Calculated properties

Within r2SCAN, platinum interstitial in amorphous HfO2 (charge +2, mean over cells' lowest sites) (remark: this method missed its lab check; a learned potential made the glass) is found to have a separation of the platinum atom from its closest neighbor of 1.97 Å.